At the RPBE level, an As dangling bond (backed by two Ga) near the interface of Al2O3 on As-terminated GaAs(001) (0.7 Å into the GaAs from interface 1, the upper As-terminated (001) face of GaAs against Al2O3, total charge 0, reaction: among the atoms of As• + NH3, a step that breaks As-As, Al-N and N-H and forms As-N, As-H and Al-N) (remark: one path at one site in one model; not checked against measurements) shows an initial-state energy on the reaction path, measured from the bare neutral dangling bond and isolated NH$_3$ of 0.36 eV and a final-state energy relative to the isolated neutral dangling bond and gas-phase NH$_3$ of 1.08 eV.